Simulation summary

[hybrid DFT (HSE06)] germanium oxide (GeO2) (#87), vanadium dopant on a germanium site, 12.5% V (remark: doubtful): calculated maximum gap around the Fermi energy = 3.081 eV; vs expt.: undoped GeO2 (amorphous): optical gap 5.63 eV
[hybrid DFT (HSE06)] Cu2SrO2 (#141): calculated maximum gap around the Fermi energy = 3.232 eV, calculated highest occupied to lowest unoccupied eigenvalue gap = 3.232 eV; vs expt.: band gap 3.3 eV (tetragonal, direct)
[DFT-PBEsol] Pd5Pt4Ge4 (#87), (101) facet, 3.7 Å film: electronic density of states near the Fermi level (within about 0.2 eV) = 0.591 states/eV per atom
[DFT (r2SCAN)] lead aluminate (PbAl2O4) (#40): compression modulus = 75 GPa
[DFT (r2SCAN)] MgGeP2O8 (#12), neutral vacancy on the germanium sublattice, 48-atom cell: net spin magnetisation per cell = 4 μ_B, max. atomic spin moment m_s = 0.607 μ_B
[SOGGA] MnV2Br6 (#12), 2D sheet, 2 layers (remark: not the ground state): electron affinity = 4.17 eV
[DFT (r2SCAN)] AlNb4C2P (#187): electronic density of states near the Fermi level (within about 0.4 eV) = 0.369 states/eV per atom
[DFT (r2SCAN)] ZrAg2Cs2S3Se (#1), neutral vacancy on the silver sublattice (site 1 of 2), 36-atom cell, from the pure elements: energy of formation = 1.47 eV
[DFT-PBEsol] RhCs4O4 (#87), (100) facet, 4.3 Å film (remark: not the ground state): net magnetization = 0.33 μB per atom
[vdW-DF-cx] Ti2Pd2Ni2InAl (P-4m2): electronic density of states near the Fermi level (within about 0.4 eV) = 0.784 states/eV per atom
[r2SCAN+D3(BJ)-ATM] In4CdMgO8 (#160), neutral indium self-interstitial, 28-atom cell, from the pure elements: energy of formation = 4.35 eV
[hybrid DFT (HSE06)] In5Y4La (#123), hafnium dopant on an yttrium site (site 1 of 2), 1 in 16: electronic density of states near the Fermi level (within about 0.4 eV) = 0.469 states/eV per atom
[SOGGA] Mg3Sc2Ru (P4/mmm), Cd substituting for Mg (next to 12 Mg), 1 in 27 (remark: doubtful: it includes the strain energy of another functional's geometry): energy of substitution = -0.26 eV
[PET-MAD-S 1.6 (machine-learned potential)] W3TaS7Se (#6), neutral vacancy on the sulfur sublattice (site 6 of 7), 24-atom cell, from the pure elements (remark: doubtful: it includes the strain energy of another functional's geometry): energy of formation = 3.68 eV
[BEEF-vdW] Ba3SrPt2O9 (P-3m1), Ca substituting for Ba (9-fold site), 1 in 6 (remark: doubtful: it includes the strain energy of another functional's geometry): energy of substitution = 0.87 eV
[M06-SX] Mg4Te3Se (Pm-3m): median photon energy of the optical transitions = 5.549 eV